Simulation summary

We ran r²SCAN on F at the Σ5 (210)[001] symmetric tilt grain boundary in bcc W (substituting for W, 1.11 solute atoms per nm²) and found that its shortest fluorine-tungsten distance is 2.18 angstrom, its Bader charge q_B of the F impurity is -0.82 e and its normal expansion relative to the clean grain boundary is -0.05 angstrom.